{"compound": "hydroxylated α-cristobalite SiO₂(101) (single silanols, 4.9 OH/nm²)", "system": "reaction O-H* + GeMe4 → O-GeMe3* + CH4 (first ligand exchange), 1.63 nm² supercell", "method": "HSE06-D3(BJ)//r²SCAN+rVV10 with a ωB97M-V cluster correction", "remark": "r2SCAN+rVV10 missed its lab check on barriers", "reaction barrier with respect to the adsorbed initial state [eV]": 1.73, "barrier height measured from the separated reactants [eV]": 1.22, "reverse barrier from the adsorbed products [eV]": 2.60, "effective activation barrier E_eff (maximum height of any state above any preceding state, desorption included) [eV]": 1.73}
{"compound": "hydrogen-covered silicon (111) surface", "system": "reaction SiCl2(g) + H* → SiHCl2* (insertion in a surface bond) at a surface Si atom, 1.15 nm² surface cell", "method": "ωB97M-V//r²SCAN+rVV10 with a CCSD(T) cluster correction", "remark": "not checked against measurements", "energy barrier measured from the adsorbed state [eV]": 0.52, "ETS − E(separated reactants) [eV]": 0.25, "ΔE‡_rev [eV]": 2.10, "overall activation energy, largest rise from any state to a later one [eV]": 0.52}